Calculated properties

| formula | symmetry | system | method | mean κ_lat at T = 300 K obtained by solving the phonon Boltzmann equation with r2SCAN force constants [W/(m·K)] | minimum over directions of the lattice thermal conductivity κ_l at 300 K from r2SCAN Boltzmann transport [W/(m·K)] | ratio of κ_L in the most conductive direction to that in the least conductive at 300 K (Boltzmann transport, r²SCAN) | mean relative phonon linewidth at 300 K (BTE, r2SCAN) [%] | coherence fraction κ_C/(κ_P + κ_C) at 300 K from r2SCAN BTE calculations [%] |
|---|---|---|---|---|---|---|---|---|
| B7Cu16In8Se32Y | P-4 | temperature: 300 | Boltzmann equation in r2SCAN | 0.98 | 0.96 | 1.06 | 4.12 | 28.21 |